Compound & System & Method & Remark & Mean optical dielectric constant \\
\hline
tetragonal (P42/nmc) ZrO2 with La on 12.5% of the cation sites and compensating vacancies on 3.12% of the O sites & clamped to the polar phase's (111) plane at +2% biaxial strain, in its own lowest orientation, one quasi-random Zr28La4O62 cell & r2SCAN+rVV10 & not checked against measurements; the tetragonal cell is distorted, and is tetragonal only on average & 4.93 \\